| Crystal | Symmetry | Case | Functional | Remark | Surface energy [J/m2] |
|---|---|---|---|---|---|
| (112̄0)-oriented EuGe2-type CaSi₂ surface | - | slab thickness = 11.6 Å | LDA | doubtful: it includes the strain energy of another functional's geometry | 0.97 |
| (001)-oriented CaBi₂ surface | Cmcm | slab thickness = 9.0 Å | PBEsol | - | 0.59 |